First-principles data

PET-OMat-S (machine-learned potential) gives RuCr₂NbC₂ in P4mm a ΔEf of 0.1 eV atom⁻¹.